DFT results

rev-vdW-DF2 gives the reaction Ni(iPr-dad)2(g) + 4 SiH3Cl(g) → NiSi2(s) + iPr-dad(g) + CH3CHCH2(g) + CH2CCH2(g) + 2 SiCl2(g) + 2 HCN(g) + 8 H2(g) (iPr-dad: 1,4-diisopropyl-1,4-diazabutadiene) (remark: this method missed its lab check, putting depositions too far uphill) a reaction energy without zero-point or thermal corrections of 7.69 eV, a reaction Gibbs energy at 200 °C with all gaseous species at partial pressures of 1 bar of -0.30 eV, a reaction Gibbs energy at 300 °C with all gaseous species at partial pressures of 1 bar of -1.73 eV and a reaction Gibbs energy at 400 °C with all gaseous species at partial pressures of 1 bar of -3.17 eV. PBEsol on r2SCAN+rVV10 geometries gives rutile TiO2 with 1 Al for Ti and 1 Ta for Ti in 8 formula units (lowest arrangement found, (110) film clamped to the lattice of MoO2, space group Cm, the ideal rutile cell's axes a ≤ b) (remark: this method missed its lab check; for one orientation of the dopants) an optical relative permittivity parallel to a of 5.97, an ion-clamped dielectric constant along b of 5.97 and an ε∞ (E ∥ c) of 7.23. r2SCAN+rVV10+SOC predicts that S-substitutional Ge in freestanding ML 1T-SnS2 (remark: such values missed their lab check) has a trap level Et − Ev (2-/1-) of 2.33 eV, a trap depth Ec − Et (2-/1-) of -0.38 eV and a charge-state transition energy E(-1/-2) on the absolute vacuum scale of -4.78 eV. r2SCAN-D4/SMD//B3LYP-D4 predicts that acid hydrolysis of the Si–O bond in the SiO2 cluster model Si(OH)2F-OSiH3 by aqueous H3O⁺ (with 3 extra explicit water molecules and 1 M etchant, via an associative route) (remark: this method missed its lab check; probably too high, as the hydronium must stay beside the bond) has an effective activation Gibbs energy at 25 °C (maximum rise above the lowest preceding minimum, reactants included) of 77.1 kJ mol⁻¹ and a common logarithm of the transition-state theory (TST) rate per bond per second in 1 molar etchant at 25 °C of -0.7.